Task: estimate the r²SCAN result for Sb3 Sc4 Se1 in Pmm2, No. 25.
Answer: volume 24.8 Å³/atom

Task: estimate the r2SCAN+rVV10 result for C₁₁H₉Cl₂NO₆ in P1̄, No. 2.
Answer: electron effective mass 32.00 m_e

Q: What does r²SCAN give for intermetallic Ca₂Au₃Zn₄Sn in P4̄m2, No. 115?
A: The states at Fermi level with spin-orbit coupling is 0.41 per eV per atom.

Task: estimate the r²SCAN result for intermetallic MgCoAl₃ in Pnma, No. 62.
Answer: colour CIELAB (L*) 81, colour CIELAB (a*) 2, colour CIELAB (b*) -2 and colour CIELAB (C*) 2